Simulation summary

[r2SCAN+rVV10] BrCdSbSr (R3̄m, rhombohedral): energy spacing of the two uppermost valence bands = 0.00 eV
[DFT-r2SCAN] La2YAu2 (P4/mbm): compression modulus = 65 GPa
[r2SCAN+rVV10 shifted to the HSE06 gap] W2TeSe2S (P3m1): calculated E_onset − E_g = 1.09 eV, photon energy at which the direct absorption coefficient reaches 10 μm⁻¹ = 1.75 eV, direct absorption coefficient at 589 nm = 17 per μm, ideal solar cell efficiency η (thickness L = 0.5 μm, direct absorption) = 0.5 %
[DFT-r2SCAN] CaIrO₆Si (P3̄1c, trigonal): energy separation to the next valence band of the same spin = 0.00 eV
[r2SCAN+U] YMnTeO6 (C2/c): pressure derivative of the band gap = -0.2 meV/GPa, calculated hydrostatic deformation potential of the gap (dE_g/dlnV) = 0.03 eV, calculated slope of the minimum direct gap vs. ln(V/V_0) = 0.06 eV, volume dependence of the magnetic moment, ∂ln m/∂ln V = 0.19, modulus of hydrostatic compression = 147 GPa
[DFT-r2SCAN] distrontium ruthenate (I4₁/acd, tetragonal), Ru-99 Moessbauer spectrometry: Ru isomer shift relative to Ru metal = -0.28 mm/s
[DFT-r2SCAN] iridium(III) sulfate (R3̄, rhombohedral): calculated lowest direct energy gap with spin–orbit effects = 2.39 eV
[DFT-r2SCAN] AsCa₂Rh₃ (R3̄m, rhombohedral): G-modulus = 50.8 GPa, E = 135 GPa, Poisson's ratio = 0.32, mass density = 7.34 g/cc, modulus of hydrostatic compression = 126 GPa, universal elastic anisotropy (A_U) = 0.63
[r2SCAN+rVV10] AgBr₅Pu (C2/c, monoclinic): hole eff. mass (4° from c) = 6.8 mₑ, b-axis hole mass m_h,b = 13 mₑ, m_h* (4° from a*) = 14 mₑ
[DFT-r2SCAN] Co2Ir (Cmcm): magnetisation μ_0M = 1.46 T, spin polarization at the Fermi level = -37 %
[r2SCAN + SOC] BaC₂Mn₂ (I4/mmm, tetragonal): magnetocrystalline anisotropy energy per unit volume = 1.84 MJ/m³, MAE = 0.44 meV per magnetic atom
[r2SCAN+rVV10] GeLa₆Sb₂ (Amm2, orthorhombic): density of states at the Fermi level with spin-orbit coupling = 0.49 per eV per atom
[DFT-r2SCAN] Hf₂NiP (P2₁/m, monoclinic) (remark: metallic, and in good metals electrons carry most of the heat): Pugh ratio (K/G) = 1.70, longitudinal sound velocity = 5.22 km/s, transverse acoustic velocity = 3.00 km/s, Debye sound velocity v_D = 3.33 km/s, characteristic Debye temperature Θ = 393 K, lower limit of lattice thermal conductivity = 0.98 W/m-K
[DFT-r2SCAN] IrSn₂Y₃ (Pnma, orthorhombic): magnetisation μ_0M = 0.016 T, spin polarization at the Fermi level = 19 %
[DFT-r2SCAN] In₈Pd₃Sr₃ (C2/m, monoclinic): closest Pd–In contact distance = 2.72 angstrom, closest Sr–In contact distance = 3.28 angstrom
[r2SCAN+rVV10] C₇H₆O₄S (P2₁/c, monoclinic): ΔE_hull = 198 meV atom⁻¹, crystal binding energy relative to isolated atoms = 5.03 eV/atom, mass density = 1.69 g/cc